First-principles data

bare Ru(0001) versus amorphous Ta2O5 with 4.7 OH per nm², initial uptake of (1-ethyl-1,4-cyclohexadiene)(ethylbenzene)ruthenium with no inhibitor, precursor at 10 Pa | transition-state theory on rev-vdW-DF2//r²SCAN+rVV10 (no better than guessing on published processes) (remark: this method missed its lab check on sticking probabilities; first steps on ideal surfaces, not a film's selectivity; one patch of a glass that a learned potential made; the limits are for a further step that takes 1 s or no time; the slab has a lower form; this approach missed its lab check on selectivity; uptake on Ru(0001) may be too high; uptake on Ta2O5 is rough) | upper limit of log10 of the uptake rate on Ru(0001) over that on Ta2O5 (150 °C): 11.6 | upper limit of log10 of the uptake rate on Ru(0001) over that on Ta2O5 (250 °C): 10.4 | upper limit of log10 of the uptake rate on Ru(0001) over that on Ta2O5 (350 °C): 9.5